| crystal | symmetry | system | functional | result |
|---|---|---|---|---|
| Y2Ni4Ge3Si | P-4m2 | - | r2SCAN-L | electronic DOS in a window of about ±0.4 eV centered on the Fermi energy 0.542 states/eV per atom |
| Y2O2Cl5 | Cmmm | - | HSE06 | electronic DOS in a window of about ±0.4 eV centered on the Fermi energy 0.922 states/eV per atom |
| NbCuAl | I4mm | - | r2SCAN+SOC | electronic DOS in a window of about ±0.4 eV centered on the Fermi energy 0.380 states/eV per atom |
| V2PdAuS4 | P-3m1 | Mn substituting for V, 1 in 8 | PBEsol | electronic DOS in a window of about ±0.4 eV centered on the Fermi energy 0.406 states/eV per atom |
| VIr3 | P6_3/mmc | - | r2SCAN | electronic DOS in a window of about ±0.4 eV centered on the Fermi energy 0.451 states/eV per atom; G_Hill 204.3 GPa; VRH Young's modulus 513.0 GPa; single-crystal elastic constant C11 650.7 GPa; single-crystal elastic constant C12 199.5 GPa; single-crystal elastic constant C13 187.9 GPa |
| La3GeS2 | P-3m1 | Sb substituting for Ge, 1 in 4 | PBEsol | electronic DOS in a window of about ±0.4 eV centered on the Fermi energy 0.523 states/eV per atom |
| Sc2RuAgC | P4/mmm | substitutional B impurity at the C site (B(C)), 1 of 6 replaced | PBEsol | electronic DOS in a window of about ±0.4 eV centered on the Fermi energy 0.555 states/eV per atom |
| Y3PtAuAgIn3 | P3 | neutral In-on-Y antisite defect (In(Y)), 27-atom simulation cell | PBEsol | electronic DOS in a window of about ±0.4 eV centered on the Fermi energy 0.421 states/eV per atom |